formula & case & functional & highest Hirshfeld spin population on one cyclopentadienyl ligand & Hirshfeld spin population on the sulfanyl ligand \\
\hline
gaseous ScCp2(SH)⁺ & doublet, cation of: bis(cyclopentadienyl)(sulfanyl)scandium & ωB97X-D3(BJ) & 0.28 & 0.67 \\